DFT results

At the PBEsol level, Co$_5$Ru (space group Amm2) shows a mean spin polarisation of the phonon-limited current of 7 %, a maximum spin polarization of the phonon-limited current over all directions of 38 %, a magnitude of the mean phonon-limited current spin polarization of 7 % and a phonon-limited resistivity along the most conductive direction at 300 K of 16.65 micro-ohm cm.
According to PBEsol, MoMn2B4 (space group Immm) has a mean spin polarisation of the phonon-limited current of 33 %, a maximum spin polarization of the phonon-limited current over all directions of 46 %, a magnitude of the mean phonon-limited current spin polarization of 33 % and a phonon-limited resistivity along the most conductive direction at 300 K of 11.41 micro-ohm cm.
According to PBEsol, Fe$_5$Co (space group Cmmm) has a mean spin polarisation of the phonon-limited current of 41 %, a maximum spin polarization of the phonon-limited current over all directions of 46 %, a magnitude of the mean phonon-limited current spin polarization of 41 % and a phonon-limited resistivity along the most conductive direction at 300 K of 7.53 micro-ohm cm.
According to PBEsol, Fe$_{13}$Ge$_2$ (space group P$\bar{1}$) has a mean spin polarisation of the phonon-limited current of 71 %, a maximum spin polarization of the phonon-limited current over all directions of 76 %, a magnitude of the mean phonon-limited current spin polarization of 71 % and a phonon-limited resistivity along the most conductive direction at 300 K of 20.48 micro-ohm cm.
According to PBEsol, Fe$_3$B$_2$ (space group Cmmm) has a mean spin polarisation of the phonon-limited current of 58 %, a maximum spin polarization of the phonon-limited current over all directions of 62 %, a magnitude of the mean phonon-limited current spin polarization of 58 % and a phonon-limited resistivity along the most conductive direction at 300 K of 14.44 micro-ohm cm.